First-principles data

Q: What does PBEsol on r2SCAN+rVV10 geometries give for a free-standing (100) slab of tetragonal (P42/nmc) ZrO2 with 8 cation layers (indexed in a 3.6 × 3.6 × 5.2 Å basis, double-sided NH3 adsorption, 1 per side per 37 Å² cell) (remark: not checked against measurements; it may have no barrier to the lower form; rough, as the bare film leaves this phase; only metastable)?
A: The ΔE_ads per NH3 vs. the bare slab (exothermic if negative) is -0.520 eV.

Task: estimate the r2SCAN on r2SCAN+rVV10 geometries result for a free-standing (011) film of 8 cation layers cut from polar orthorhombic (Pca21) Hf0.5Zr0.5O2 (polar axis c, Hf and Zr in alternate planes, with 1 × (O replaced by NH) on each face per 37 Å² cell, faces named by its polarization as cut) (remark: not checked against measurements; the film left that phase as it relaxed, and what it became depends on the search; rough, as the bare film leaves this phase).
Answer: surface functionalization energy per O replaced by NH (from the bare film, reactant NH3, byproduct H2O, negative if downhill) 1.232 eV

Task: estimate the HSE06 on r2SCAN+rVV10 geometries result for an unsupported 8-cation-layer (011) slab cleaved from ferroelectric o-HfO2 (Pca21) (polar c axis, 1 O adsorbed as peroxide per 37 Å² cell on each surface) (remark: not checked against measurements; includes the effect of the field from its faces' net charge; it may have no barrier to the lower form; rough, as the bare film leaves this phase; only metastable).
Answer: adsorption energy per O atom as peroxide, relative to the bare film and O2 (negative if favorable) 1.205 eV

Q: What does r2SCAN on r2SCAN+rVV10 geometries give for a free-standing wurtzite (P6_3mc) GaN(0001) slab with 2 cation layers (2×2 periodicity, ion pairs adsorbed at 3 per 35 Å², OH⁻ on the positive side and H⁺ on the negative side) (remark: not checked against measurements; rough, as the bare film leaves this phase)?
A: The E_ads per charge pair put on the faces of the bare film by taking up H2O (negative if favourable) is -1.752 eV.

Task: estimate the HSE06 on r2SCAN+rVV10 geometries result for a free-standing (0001) film of 3 cation layers cut from wurtzite (P63mc) AlN (2×2 cell, with 3 × (OH⁻ added on the positive face and H⁺ added on the negative face) per 33 Å² cell) (remark: not checked against measurements; rough, as the bare film leaves this phase).
Answer: E_ads per charge pair put on the faces of the bare film by taking up H2O (negative if favourable) -2.556 eV